DFT results

Q: What does MVS give for ZrTa2Mo2C5 in C2/m, monoclinic (biaxially strained by +3% in the (100) plane)?
A: The DOS within ~0.2 eV of EF is 0.225 states/eV per atom.

Q: What does GGA-PBEsol give for Li2Ta2SeTe3 in P3m1 (at 2 GPa)?
A: The electron effective mass m* is 0.40 m0.

Task: estimate the HSEsol result for Pt4AuNi5 in P4/mmm, tetragonal.
Answer: calculated energy gap 0.00 eV

Q: What does DFT-LDA give for HfAu4Cd in C2/m, monoclinic (at the lattice parameters of HfAu4Zn)?
A: The DOS within ~0.2 eV of EF is 0.301 states/eV per atom.